Simulation summary

Crystal, Symmetry, System, Functional, Remark, Result
the transition state of the gas-phase reaction H2O + cyclo[NHSiH2NHSiH2] → NH2SiH2NHSiH2OH, -, singlet path; second reactant: a molecular model of a silazane ring of two Si; surface modeled: silicon nitride, ωB97X-D3(BJ), -, d(H–O) of the breaking bond 1.06 angstrom; H-O Mayer bond order (breaking bond) 0.72; d(Si–N) of the breaking bond 1.95 angstrom; Si-N Mayer bond order (breaking bond) 0.73; H-N distance (forming bond) 1.54 angstrom; BO_Mayer(H–N) of the forming bond 0.24
GaN (gallium nitride), -, "Re_Ga, net spin moment: 0 μB for charge +4, 1 μB for charge +3", HISS, an unsure charge correction; this method missed its lab check, (4+/3+) transition level above the valence band 0.38 eV; (4+/3+) transition level below the conduction band 3.68 eV
Al–ligand bond cleavage in adsorbed Al(N(CH₃)₂)3F yielding surface-bound Al(N(CH₃)₂)2F and N(CH₃)₂ fragments on Al-terminated Al₃Ta(110), -, -, harmonic transition-state theory on r2SCAN+rVV10//rev-vdW-DF2, "the same calculation in rev-vdW-DF2 missed its lab check on barriers; the barrier may be too low, as DFT didn't follow the whole path", "lg(k_fwd/s⁻¹) at 200 °C 10.5; lg(k_fwd/s⁻¹) at 300 °C 11.0; lg(k_fwd/s⁻¹) at 400 °C 11.3; log10 k_b (s⁻¹ per site, unit coverages) at 300 °C 1.1"
HF on Al-terminated θ-CuAl₂(001), -, -, r2SCAN+rVV10//rev-vdW-DF2, "the same calculation in rev-vdW-DF2 missed its lab check; some starts fell apart, so it may be short-lived", energy of adsorption (negative = exothermic) -0.25 eV
gaseous NbO2Cl⁺, -, "doublet, cation of: chlorodioxoniobium", ωB97X-D3(BJ), -, shortest Nb–O bond length (central atom to ligand) 1.657 angstrom; longest Nb–O distance from the central atom to a ligand 1.838 angstrom; niobium–chlorine distance 2.219 angstrom; smallest chlorine–niobium–oxygen angle 109 deg; largest Cl–Nb–O bond angle 110 deg; bond angle ∠(O–Nb–O) 99 deg
gas-phase dissociation ZrPhCl3 → ZrCl3 + Ph, -, -, B2GP-PLYP-D3(BJ)//ωB97X-D3(BJ), not checked against measurements, BDE(0 K) 3.60 eV
intermetallic LaPd₂Ga₃, #191, crystal structure from r2SCAN, r2SCAN + spin-orbit coupling + Boltzmann transport with a constant mean free path, the same calculation in r2SCAN missed its lab check, "ordinary R_H (B ∥ a, B → 0, 295 K) 1.29 ×10⁻¹⁰ m³/C; initial slope dρ_H/dB of the ordinary Hall resistivity at 295 K for B ∥ c (negative if electron-like) 1.17 ×10⁻¹⁰ m³/C; ordinary Hall effect (OHE) coefficient averaged over orientations at 295 K (weak field, negative for electrons) 1.25 ×10⁻¹⁰ m³/C"
amorphous oxide with a metal composition of In:Ga:Zn = 1:1:4, -, "O atom (neighbours Zn at 1.95 Å (which has 3 O), Zn at 1.95 Å (4 O), Zn at 1.96 Å (4 O), Zn at 2.18 Å (5 O); 3.51 Å from the defect) at an O vacancy (charge +1; the missing O was bonded to 4 Zn; nearest metals Zn at 2.0 Å, Zn at 2.1 Å, Zn at 2.2 Å, Zn at 3.2 Å and Zn at 3.3 Å)", HSE06 on r2SCAN geometries, a learned potential made the glass; this form is never the stable one in HSE06, s contribution to the local spin moment in the PAW sphere 0.005 electrons; p contribution to the atom's net spin in its projector augmented-wave (PAW) sphere 0.040 electrons
CH₃CH₂OH* → CH₃CH₂O* + H* on Cp-precovered Ru(0001) (1.9 Cp/nm²), -, A = 1.59 nm², rev-vdW-DF2, this method missed its lab check on clean surfaces' barriers; the clean surface's cell may differ in width, "ΔE_a,app (covered − clean), with gas-phase reference states -0.04 eV"
Pt (platinum), #225, "free-standing (111) slab, 1.36 nm thick,, thickness of 6 atomic planes", r2SCAN on rescaled PBEsol geometries, this method missed its lab check on elements' work functions, workfunction ϕ 5.78 eV
the gas-phase dissociation Ru(C4H6)(CO)3 → Ru(C4H6)(CO)2 + CO, -, ligand: butadiene, ωB97M-V//ωB97X-D3(BJ), not checked against measurements, BDE(0 K) 1.62 eV
interstitial H near the interface of SiO2 on Si(001) (model 2), -, "1.9 Å into the Si from interface 2, bonded to 2 Si at charge +1, bonded to 1 Si at charge -1, Fermi level at the VBM of Si, against H2 molecules", HSE06, one site in one model; not checked against measurements, E_f (q = +1) 0.31 eV; E_f (q = 0) 0.91 eV; E_f (q = -1) 1.73 eV
amorphous In-Ga-Zn oxide (In:Ga:Zn = 1:1:2), -, "Zn atom (bonded to 4 O; 3.75 Å from the defect) at interstitial H (charge -1; as a hydroxyl; nearest metals Zn at 2.5 Å, Zn at 2.6 Å, Ga at 2.9 Å, In at 3.4 Å and Ga at 3.5 Å)", LAK on r2SCAN geometries, "such values missed their lab check; a learned potential made the glass; metals trap two of the electrons, and in HSE06 such forms are almost never as stable as charge +1", C_Q(⁶⁷Zn) 15.3 MHz
cyclo[CCHCHCHCH] adsorbed on W(110), -, -, RPBE//rev-vdW-DF2, the same calculation in rev-vdW-DF2 missed its lab check, formation energy w.r.t. CH₄(g) + H₂(g) 5.69 eV
"SiHF₃ surface species on an WSi₂(112) slab (tetragonal, Si-terminated)", -, -, optB88-vdW//rev-vdW-DF2, the same calculation in rev-vdW-DF2 missed its lab check on binding energies, harmonic Gibbs free energy of adsorption at 10 Pa and 200 °C 0.81 eV; harmonic Gibbs free energy of adsorption at 10 Pa and 300 °C 1.02 eV; harmonic Gibbs free energy of adsorption at 10 Pa and 400 °C 1.23 eV
gas-phase ion-pair formation e⁻ + Te(SMe)2 → Te(SMe)⁺ + SMe⁻ + e⁻, -, -, B2GP-PLYP-D3(BJ)//ωB97X-D3(BJ), not checked against measurements; a ground state's spin is unsure, minimum energy thermochemically required for the reaction at 0 K 8.51 eV
interstitial O in amorphous InGaZnO4 (cooled at 3 K/ps), -, "at a site where it rests at charge 0 as a peroxide ion, with O bonded to Ga at 2.06 Å, In at 2.37 Å, In at 2.44 Å, and O bonded to Ga at 1.86 Å, In at 2.44 Å", r2SCAN, "a learned potential made the glass; not checked against measurements, and a related check on crystals missed; a single hole may be bound too weakly; one site in one model; includes a lasting rearrangement of the glass", defect correlation energy U_eff -0.68 eV
gaseous GeCl2(NH2), -, name: amidodichlorogermanium, PBE0-D3(BJ)//ωB97X-D3(BJ), not checked against measurements, first vertical ionization energy 8.78 eV; adiabatic ionization energy (AIE) 7.72 eV; vertical electron affinity (VEA) 1.99 eV; adiabatic electron affinity (EA_a) 2.98 eV; first VDE of the corresponding monoanion 3.87 eV
gas-phase reaction Al(CH3CH(CH3)O)Cl2 → Al(CH3CH(CH2)O)Cl + HCl, -, -, RPBE//PBE0-D3(BJ), not checked against measurements, ΔH_rxn at 298 K 210.3 kJ mol⁻¹
single gas-phase pair of neutral Zn and Cd atoms, -, "lowest-energy state found, with respect to the isolated atoms", scalar-relativistic Hartree-Fock, not checked against measurements, interaction energy ΔE_int at 0.35 Å 6013.3 eV; interaction energy ΔE_int at 0.4 Å 4196.1 eV; interaction energy ΔE_int at 0.45 Å 3031.7 eV; interaction energy ΔE_int at 0.5 Å 2165.3 eV; interaction energy ΔE_int at 0.6 Å 1146.5 eV; interaction energy ΔE_int at 0.7 Å 662.0 eV
beta-gallium oxide, #12, "Cr_Ga, charge +2, spin 1/2, on the Ga site with 4 O at a mean 1.84 Å, about Cs symmetry, nucleus: Ga with 6 O at 1.90 to 2.14 Å, 3.33 Å from the atom with the most spin", r2SCAN on HSE06 geometries, -, ⁶⁹Ga quadrupole coupling constant -10.6 MHz; Voronoi spin population of the atom 0.002 electrons
aqueous half-reaction [Co(OH)3(H2O)3] + H⁺ + e⁻ ⇌ [Co(OH)2(H2O)4], -, -, PBE0-D3(BJ)/SMD//B3LYP-D4 with 12 explicit outer waters, the method's mean absolute error on like measurements is 0.19 V, standard-state reduction potential referenced to SHE 1.71 V
"HF-treated amorphous HfO₂ (bare before treatment, 15.1 HF/nm² adsorbed)", -, cell area 1.20 nm², r2SCAN+rVV10, "a rebuilt layer, which a real surface needn't reach; one patch of a glass that a learned potential made", "mean q_Bader(Hf) before modification, lifted surface Hf bonded to 6 added F atoms 2.66 e; mean q_Bader(Hf) after modification, lifted surface Hf bonded to 6 added F atoms 2.89 e"
amorphous oxide with a metal composition of In:Ga:Zn = 2:1:1, -, "In atom (neighbours O at 2.10, 2.13, 2.15, 2.24 and 2.32 Å; nearest metal Ga at 3.04 Å; 2.23 Å from the defect) with the most spin in its sphere at an O vacancy (charge +1; the missing O was bonded to 2 In and 2 Zn; nearest metals Zn at 2.2 Å, In at 2.2 Å, In at 2.3 Å, Zn at 2.5 Å and Zn at 3.5 Å)", LAK on r2SCAN geometries, a learned potential made the glass; it may ionize in a larger cell; this form is never the stable one in HSE06, s contribution to the local spin moment in the PAW sphere 0.042 electrons; p contribution to the atom's net spin in its projector augmented-wave (PAW) sphere 0.024 electrons; d-orbital spin population in the atom's PAW sphere 0.005 electrons
Ta₂N (ditantalum nitride), #162, Cu diffusing interstitially, optB86b-vdW on r2SCAN geometries, not checked against measurements, migration barrier within the (001) plane 1.78 eV; migration barrier in all three dimensions 3.17 eV; dissolution energy of Cu at the rate-limiting saddle point (reference: bulk copper) 5.99 eV
intermetallic La₃Pd₄Zn₄, #71, "r2SCAN-relaxed structure, a < b < c", PBEsol, -, "product of bulk resistivity and electron mean free path for current along a, with constant mean free path 13.0 ×10⁻¹⁶ Ω m²; resistivity–mean free path product for transport along b, constant-λ approximation 18.9 ×10⁻¹⁶ Ω m²; ρ₀λ product along c (constant mean free path approximation) 24.5 ×10⁻¹⁶ Ω m²; ratio λ/⟨σ⟩ of mean free path to direction-averaged conductivity (constant λ) 17.6 ×10⁻¹⁶ Ω m²"
w-GaN:Sc with Sc at 50% of cation sites, -, "(0001) thin film, in-plane biaxial strain +3%, one Ga₂₄Sc₂₄N₄₈ quasirandom supercell, homogeneous ferroelectric switching along the path through the planar h-BN-like configuration", LDA, not checked against measurements, "ΔE_sw (switching barrier) 41.5 meV per formula unit; relative energy of the reversed state (initial state = 0, dopants not redistributed) 1.9 meV per formula unit"
Li_i (intralayer) in free-standing monolayer 2H-MoTe₂, -, -, r2SCAN+rVV10, the same atoms are lower as another defect; such values missed their lab check, (+/0) donor level above the valence band -0.22 eV; (+/0) donor level below the conduction band 1.39 eV; vacuum-referenced (+1/0) charge transition level -5.29 eV; (0/−) acceptor level above the valence band 1.04 eV; (0/−) acceptor level below the conduction band 0.13 eV; vacuum-referenced (0/-1) charge transition level -4.03 eV
"near-interface C dangling bond (top-layer C_Si, three C–C back bonds) in model 4 of polar-face 4H-SiC/SiO₂", -, "1.1 Å into the 4H-SiC from interface 1, the Si face, (0001), of 4H-SiC against SiO2, Fermi level at the VBM of 4H-SiC, against H2 molecules", HISS, one site in one model; not checked against measurements, "defect formation energy from the H-passivated site, charge state +1 0.21 eV; defect formation energy from the H-passivated site, charge state 0 1.87 eV; defect formation energy from the H-passivated site, charge state -1 5.82 eV"
"SiCl4 adsorbed on 4H-SiC(0001), with one OH on each top Si atom", -, "coverage 1.02 per nm², intact", RPA+rSE@PBEsol//r2SCAN+rVV10, not checked against measurements; an idealized termination, "adsorption energy, defined as E(adsorbate/surface) − E(surface) − E(free adsorbate) -0.33 eV"
Si(100)-2×1 saturated with one OH and one H per dimer (OH groups aligned on one side of the row), -, "band of the Si-O stretch of OH bonded to Si (one mode per cell) at the reacting site before the step O-H* + SiMe3(NMe2) → O-SiMe3* + HNMe2, simulation cell of 1.2 nm²", r2SCAN+rVV10, -, average length of the bonds undergoing the stretching vibration 1.667 angstrom; longitudinal interatomic force constant (Cartesian IFC) of the bond 23.4 eV/Å²
TiH(NH)(ads) on TiN(100) with N/Ti termination, -, -, rev-vdW-DF2, this method missed its lab check, "formation energy relative to Ti(s), NH₃(g) and H₂(g) -0.25 eV"